Simulation summary

When triclinic C11H11N3O7 (space group P-1) is calculated with r2SCAN+rVV10 shifted to the HSE06 gap, the n(0) is 1.69, the high-frequency dielectric constant ε∞ is 2.86, the real refractive index (589 nm) is 1.73, the optical anisotropy Δn in the long-wavelength limit is 0.340, the Δn at 589 nm is 0.379 and the constringence is 27.
When monoclinic K2MgNp2Se6 (space group C2/m) is calculated with r2SCAN+rVV10 shifted to the HSE06 gap, the n(0) is 2.28, the high-frequency dielectric constant ε∞ is 5.18, the real refractive index (589 nm) is 2.44, the optical anisotropy Δn in the long-wavelength limit is 0.221, the Δn at 589 nm is 0.317 and the direct-transition absorption onset at α = 1 × 10⁴ cm⁻¹ is 2.63 eV.
When monoclinic C4H10N4O2 (space group P21/c) is calculated with r2SCAN+rVV10 shifted to the HSE06 gap, the n(0) is 1.68, the high-frequency dielectric constant ε∞ is 2.83, the real refractive index (589 nm) is 1.70, the optical anisotropy Δn in the long-wavelength limit is 0.073, the Δn at 589 nm is 0.082 and the constringence is 42.
We ran r2SCAN+rVV10 shifted to the HSE06 gap on C18H14Br4N2O6 (space group P-1) and found that its n(0) is 1.85, its high-frequency dielectric constant ε∞ is 3.43, its real refractive index (589 nm) is 1.91, its optical anisotropy Δn in the long-wavelength limit is 0.385, its Δn at 589 nm is 0.445 and its constringence is 18.